First-principles data

[DFT-LDA] TaCo2Al5 [#139], neutral cobalt vacancy, 40-atom supercell, referenced to the pure elements (remark: doubtful: it includes the strain energy of another functional's geometry): defect formation enthalpy ΔH_f = 1.5 eV
[GGA-PBEsol] Mn2Ga3 [#83], (110) surface plane, t_film = 8.5 Å: maximum local spin moment = 3.501 Bohr magnetons
[GGA-PBEsol] InSc3O6 [Cm], Zn substituting for Sc (site 1 of 3), 11.1% Zn: total magnetic moment per cell = 1 Bohr magnetons, maximum local spin moment = 0.173 Bohr magnetons
[GGA-PBEsol] chalcopyrite CuGaSe2, sulfur dopant on a selenium site, sublattice concentration 1/16: substitution energy E_sub = -0.3 eV
[HSE] CuHgSeBr [Pmma], Bi substituting for Hg (site 2 of 2), 1 in 8 (remark: doubtful: the run may have ended in a false, metastable or unconverged electronic or spin state): calculated maximum gap around the Fermi energy = 1.463 eV, calculated HOMO-LUMO energy gap ΔE_HL = 0.000 eV
[GGA-PBEsol] Mn3Co2 [C2/c], (001) surface, 8.7 Å film (remark: doubtful): workfunction = 4.5 eV
[DFT-LDA] Al3As2Sb [#186]: hole eff. mass (directional harmonic avg.) = 0.242 m_e
[PET-MAD-S 1.6+D3(BJ) (machine-learned potential)] Sc3Ag3Te2Se4 [C2/m]: transverse elastic wave velocity in the polycrystal = 1.906 km/s, Debye temperature (elastic) = 224.4 K
[r²SCAN] ordered Mg0.75Zn0.25O [#129], (100) surface plane, t_film = 7.5 Å: electron affinity (EA) = 2.9 eV
[SevenNet-0+D3(BJ) (machine-learned potential)] Y2Se3 [#15]: formation enthalpy = -1.9 eV per atom
[LAK] TaSe2H [#160], sheet, 1L (remark: doubtful: it includes the strain energy of another functional's geometry): formation enthalpy = -0.7 eV per atom
[GGA-PBEsol] ordered LaIr2As0.5P1.5 [#115], gallium dopant on an arsenic site, sublattice concentration 1/4: substitution energy E_sub = 0.2 eV